| Formula | Space group | Functional | Result |
|---|---|---|---|
| CeCo4B4 | P42/nmc | r2SCAN meta-GGA | B 2p PDOS per atom integrated over occupied states 2.5; band center ε_2p − E_F of occupied B states -4.38 eV |
| SrYAgF6 (strontium yttrium silver fluoride) | P-31c, No. 163 | r2SCAN meta-GGA | electric field gradient V_zz at Y 2.47 ×10²¹ V/m²; Y quadrupolar asymmetry parameter η_Q 0.00; electric field gradient V_zz at F -2.73 ×10²¹ V/m²; F quadrupolar asymmetry parameter η_Q 0.60 |
| Sr-Pd-Pt-Au compound Sr8PdPtAu2 | P2/m, No. 10 | r2SCAN meta-GGA | average net Bader charge per Sr atom 1.15 e; average net Bader charge per Pd atom -2.30 e; average net Bader charge per Pt atom -2.43 e; average net Bader charge per Au atom -2.22 e |
| Nb4Mn5Al | P4/mmm | r2SCAN meta-GGA | ΔH_f -0.03 eV per atom |
| CaPaNb2O8 (calcium protactinium niobium oxide) | I-4, No. 82 | r2SCAN meta-GGA | in-plane (ab) hole effective mass 19 m₀ |
| BaSrMnTe3 | Pnma | r2SCAN+rVV10 | separation of the two highest valence bands in the VBM spin channel 0.00 eV |
| Ti3Nb | Amm2 | r2SCAN meta-GGA | worst-axis resistivity scaling figure of merit ρ_0 × λ 16.3 ×10⁻¹⁶ Ω m² |
| C8H7ClO2Ru | P21/c | r2SCAN+rVV10 | O 2p PDOS per atom integrated over occupied states 4.4; centroid of the occupied O 2p PDOS (E_VBM = 0) -6.29 eV; Cl 3p PDOS per atom integrated over occupied states 5.5; centroid of the occupied Cl 3p PDOS (E_VBM = 0) -1.80 eV |
| Ni2Pd2SnSi | P4mm | r2SCAN meta-GGA | R(450 nm) 47 %; R(550 nm) 53 %; R(633 nm) 55 %; R(650 nm) 56 % |
| HfNbSnB (hafnium niobium tin boride) | P-3m1, No. 164 | r2SCAN meta-GGA | C11 213 GPa; C12 52.1 GPa; C13 109 GPa; C33 240 GPa; C44 99.2 GPa; C14 1.1 GPa |
| Mg8Mn3O11 (magnesium manganese oxide) | R-3m, No. 166 | r2SCAN+U | separation of the two highest valence bands in the VBM spin channel 0.00 eV |
| HfNb3Sn2C2 (hafnium niobium tin carbide) | P3m1, No. 156 | r2SCAN meta-GGA | ε′(633 nm) 0.31; imaginary part of the dielectric function at 633 nm 17 |
| Rb2PbUTe4 (rubidium lead uranium telluride) | P2/m, No. 10 | r2SCAN+rVV10 | m_h* along b 0.44 m₀; m*_h (∥ [101]) 22 m₀ |
| Sc4SbS2 | Cmcm | r2SCAN meta-GGA | R(450 nm) 33 %; R(550 nm) 44 %; R(633 nm) 46 %; R(650 nm) 47 % |
| Zn5Co19O32 (zinc cobalt oxide) | R3m, No. 160 | r2SCAN+U | separation of the two highest valence bands in the VBM spin channel 0.00 eV |
| N2H8VO8P2 | P4bm, No. 100 | HSE06 hybrid DFT | size of the largest magnetic moment inside any vanadium atomic sphere 0.71 μ_B; size of the largest magnetic moment inside any oxygen atomic sphere 0.11 μ_B |